Cl-covered Si(001)-2×1, reaction P(SiH3)3(g) + Cl* → P(SiH3)2* + SiH3Cl(g) (exchange with a surface group; the two bonds swap partners) at a surface Ge atom next to Ge, 2.36 nm² cell | RPBE//r2SCAN+rVV10 (remark: not checked against measurements) | adsorption energy before reaction (negative if bound): 0.23 eV | reaction energy (from the separated reactants to the separated products): 0.40 eV | reaction energy (from the separated reactants to the adsorbed products, before desorption): 1.98 eV
amorphous In-Ga-Zn oxide (In:Ga:Zn = 4:1:1), O atom (bonded to 3 In and 1 Zn; 2.96 Å from the defect) at an O vacancy holding one H (charge -1; as H on metal; the missing O was bonded to 3 In and 1 Zn; nearest metals Ga at 1.7 Å, In at 1.7 Å, In at 2.5 Å, In at 2.9 Å and Zn at 3.2 Å) | LAK on r2SCAN geometries (remark: such values missed their lab check; a learned potential made the glass; metals trap two of the electrons, and in HSE06 such forms are almost never as stable as charge +1) | quadrupole coupling C_Q of ¹⁷O: 1.87 MHz
gas-phase ligand-exchange reaction SiH2Cl2 + Zn(C2H5)2 → SiHCl2CH2CH3 + ZnH(C2H5) | transition-state theory with Eckart tunneling on CCSD(T)//ωB97X-D3(BJ) (remark: not checked against measurements; its basis overbinds saddles with such heavy atoms, so the barrier is probably too low) | log10 of the rate constant in cm³ molecule⁻¹ s⁻¹ (100 °C, high-pressure limit): -29.7 | log10 of the rate constant in cm³ molecule⁻¹ s⁻¹ (200 °C, high-pressure limit): -26.7 | log10 of the rate constant in cm³ molecule⁻¹ s⁻¹ (300 °C, high-pressure limit): -24.8 | log10 of the rate constant in cm³ molecule⁻¹ s⁻¹ (400 °C, high-pressure limit): -23.3
lone Ru adatom on two epitaxial Ta monolayers strained to the in-plane lattice of the underlying Mo(110) | transition-state theory on PBEsol with r2SCAN+rVV10's prefactor (remark: not checked against measurements; the added element's arrangement is assumed) | rate per path of hopping in the easiest direction (25 °C): 50 s⁻¹ | rate per path of hopping in the easiest direction (100 °C): 6600 s⁻¹ | rate per path of hopping in the easiest direction (250 °C): 1.7e+06 s⁻¹ | rate per path of hopping in the easiest direction (400 °C): 3.8e+07 s⁻¹
surface-hydroxylated m-HfO2(-111) (2.3 OH_t and 2.3 OH_br per nm²), S atom (bonded to 2 C, and to Hf of the surface) of intact adsorbed thiophene, coverage 0.76 × 10¹⁴ cm⁻² | r2SCAN on r2SCAN+rVV10 geometries | Bader charge of S (ground state): 0.15 e | Bader charge of S (with the core hole, counting its charge): -0.03 e | adsorbate's gain of Bader electrons with the core hole (which overstates the charge transfer): 0.15
thermal ALD of RhAl on Al/Rh-terminated RhAl(110) using RhH(PF3)4 and then Al(CH3)3, doses: 10 Pa for 2 s then 100 Pa for 10 s, with 5 s purges | a mean-field microkinetic model on r2SCAN+rVV10//rev-vdW-DF2 (worse than guessing on published processes) (remark: this model missed its lab check; growth from the precursor alone may be false; saturation is unsure, as dense layers rebuild the surface; the cycles deposit an excess of the co-reactant's metal, with solid C favoured; the co-reactant alone keeps depositing its own metal) | net Al growth per cycle (400 °C): 1.1 atoms/nm² | net Rh growth per cycle (400 °C): 0.052 atoms/nm²
single Cr atom adsorbed on a suspended 2H-WS2 monolayer | rev-vdW-DF2 (remark: such values missed their lab check) | transition level above valence band (+1/0): 1.04 eV | transition level below conduction band (+1/0): 0.82 eV | transition level relative to the vacuum level (+1/0): -4.89 eV
initially bare bixbyite In2O3(111), after replacing 3.4 O per nm² by S, reaction O(surface) + 1/2 S2(g) → S(surface) + 1/2 O2(g), 1.78 nm² surface cell | RPBE//r2SCAN+rVV10 (remark: not checked against measurements) | mean reaction energy (from zero up to this coverage): 0.59 eV
[Ru(NO3)2(H2O)4]⁺(aq), octahedral, doublet, ligand bound by 2 O; ligand, in any protonation state: nitrate | ωB97M-V/SMD//B3LYP-D4 with no outer waters | HOMO energy: -10.319 eV | LUMO energy (may be a diffuse state): -1.771 eV | continuum solvation energy: -417.8 kJ/mol | dipole moment (about the center of mass): 21.08 D
amorphous In-Ga-Zn oxide (In:Ga:Zn = 3:2:1), Zn atom (bonded to 4 O at 1.95 to 2.12 Å), defect-free, quenched sample 1 | LAK on r2SCAN geometries (remark: such values missed their lab check; a learned potential made the glass) | quadrupole coupling C_Q of ⁶⁷Zn: 19.9 MHz
amorphous In-Ga-O with In:Ga = 1:1, In atom (neighbours O at 2.05, 2.06, 2.16, 2.25 and 2.42 Å; nearest metal Ga at 3.04 Å; 2.44 Å from the defect) at an O vacancy (charge +1; the missing O was bonded to 3 In; nearest metals In at 2.0 Å, In at 2.0 Å, In at 2.4 Å, Ga at 3.2 Å and In at 3.5 Å) | HSE06 on r2SCAN geometries (remark: a learned potential made the glass; this form is never the stable one in HSE06) | net s spin on the atom (in its PAW sphere): 0.008 electrons | net p spin on the atom (in its PAW sphere): 0.003 electrons | net d spin on the atom (in its PAW sphere): 0.001 electrons
bare Ru(0001), reaction [C6H17N2Si]* + RuCp2 → C5H5* + [C6H17N2Si]Ru(C5H5)* (RuCp2 = bis(cyclopentadienyl)ruthenium) at a full inhibitor layer of bis(dimethylamino)dimethylsilane (bound by SiMe2(NMe2)2 → SiC6H17N2* + ½ H2; 1.9 per nm²), 1.57 nm² cell, gas at 10 Pa | transition-state theory on r2SCAN+rVV10 (remark: not checked against measurements; an unconfirmed saddle; with estimated vibrations) | log10 of the prefactor of the reaction from the adsorbed state in s⁻¹ (250 °C): 12.1 | log10 of the rate constant of the reaction from the adsorbed state in s⁻¹ (250 °C): -10.1
Si(NH2)3-N(SiH3)2 cluster model of silicon nitride at the second transition state of HF-mediated Si–N bond hydrolysis in water, 3 further explicit waters, etchant at 1 mol/L, associative path; at this point: 2 H transfers | ωB97M-V/SMD//B3LYP-D4 | Si-N Wiberg bond order (bond to the leaving group): 0.65 | intrinsic atomic orbital charge on the central Si: 1.70 e | intrinsic atomic orbital charge on the leaving N: -1.34 e
an isolated pair of neutral Sc and Ag atoms, lowest electronic state found, relative to the separate atoms | scalar-relativistic Hartree-Fock (remark: not checked against measurements) | interaction energy (1.2 Å apart): 56.33 eV | interaction energy (1.3 Å apart): 38.26 eV | interaction energy (1.4 Å apart): 26.00 eV | interaction energy (1.5 Å apart): 17.79 eV | interaction energy (1.6 Å apart): 12.31 eV | interaction energy (1.8 Å apart): 6.024 eV
CoCl2(10-14) with one added CoCl2 unit, reaction Co* + Cl* + Hacac(g) → Co(acac)* + HCl(g) at the added Co atom (originally bonded to 4 Cl), 1.49 nm² surface cell | rev-vdW-DF2//r2SCAN+rVV10 (remark: not checked against measurements) | reaction energy of the ligand's uptake: -0.54 eV
beta-trisilicon tetranitride, B substituting for Si, charge 0, spin 1/2, about Cs symmetry, nucleus: Si with 4 N at 1.73 to 1.74 Å, 3.41 Å from the atom with the most spin, mean of 4 alike | DD-PBE0 on HSE06 geometries (remark: the isotropic part lacks core polarization) | isotropic ²⁹Si hyperfine coupling a: 3.73 MHz | axial ²⁹Si hyperfine coupling b (A∥ = a + 2b): -0.48 MHz